DFT results

At the HSE06 level, a Li atom occupying an Ag lattice site in monoclinic Pd$_3$AgZn (No. 12) (1-in-6 replacement) (remark: doubtful: the cells may differ in a second way, such as a distortion that only some of them made, so their differences needn't come from the stated change) shows a density of states within about 0.4 eV of the Fermi level of 0.243 states/eV per atom. At the r²SCAN level, D022 TiAl$_3$ shows a density of states within about 0.4 eV of the Fermi level of 0.420 states/eV per atom. According to r²SCAN+SOC, TiPt2Ga (Pmmn) has a density of states within about 0.4 eV of the Fermi level of 0.527 states/eV per atom. According to HSE06, a Zr atom occupying a Nb lattice site in trigonal Ta$_2$NbCN$_2$ (No. 156) (1-in-4 replacement) has a density of states within about 0.4 eV of the Fermi level of 0.343 states/eV per atom.